Simulation summary

Crystal; Space group; System; Theory; Remark; Result
Al2S3 (dialuminum trisulfide); Cmc2_1, No. 36; -; r2SCAN+rVV10; -; "layer thickness between outermost atomic planes 6.78 angstrom; centre-to-centre layer separation in the crystal 9.30 angstrom; nearest atom-pair distance across the interlayer gap 3.83 angstrom"
Al5O8; P63mc; (10-10) surface, ending in half a plane of O over O; r2SCAN; -; directionally averaged tensile surface stress 1.3 N/m
cubic Sc2O3; Ia-3; Dy on Sc's site, site 24d at 0.29 0 0.25, in the growth that favours it most; r2SCAN with HSE06 band edges; -; formation energy with the Fermi level at midgap 0.41 eV
Ga4MgO7; C2/c, No. 15; magnesium vacancy, in the growth limit that most favours this defect; r2SCAN with HSE06 band edges; further charges may be stable; formation energy at the VBM for charge state -2 9.00 eV
Mg2C; Fm-3m; interstitial C, in the growth that favours it most; r2SCAN with HSE06 band edges; further charges may be stable; formation energy at the VBM for charge state +2 0.41 eV
Ti2GeN; P63/mmc; (10-10) surface, ending in Ge (out of Ti2Ge) over 2 Ti (out of Ti2Ge) and 2 N; r2SCAN; -; specific surface energy 1.47 J/m^2
Mo2Sr5N7; P-1, No. 2; nitrogen vacancy, most favourable growth environment for this defect, position 2i, (x, y, z) = (0.47, 0.35, 0.42); r2SCAN with HSE06 band edges; further charges may be stable; formation energy with the Fermi level at midgap 1.40 eV
(001)-oriented FeScC2 surface; P4/nmm, No. 129; ScC termination above C; r2SCAN; -; site-projected magnetic moment of the outermost Fe atoms 1.98 Bohr magnetons